Q: What does RPBE give for Pb3SSeTe [Cm] (remark: doubtful: it includes the strain energy of another functional's geometry)?
A: The formation energy is -0.45 eV per atom.

Q: What does SevenNet-0 (machine-learned potential) give for Fe4LaSi4Ta [C2/m, monoclinic]?
A: The formation energy is -0.54 eV per atom.

Q: What does PBE give for B2 PdTi [Pm-3m, cubic]?
A: The formation energy is -0.47 eV per atom.

Task: estimate the revTPSS result for CdMn [Pm-3m, cubic] (remark: doubtful: it includes the strain energy of another functional's geometry).
Answer: formation energy 0.25 eV per atom

Task: estimate the PET-OMat-S+D3(BJ) (machine-learned potential) result for B7N8Sc [Cmm2, orthorhombic].
Answer: formation energy -1.02 eV per atom

Q: What does SevenNet-l3i5 (machine-learned potential) give for La2NiS6Ti [Fm-3m, cubic]?
A: The formation energy is -1.35 eV per atom.

Q: What does LDA give for SrBaHfSnO6 [P4/mmm] (remark: doubtful: it includes the strain energy of another functional's geometry)?
A: The formation energy is -3.13 eV per atom.

Task: estimate the PBEsol result for MgCd3Sn4O8 [P3m1].
Answer: formation energy -1.28 eV per atom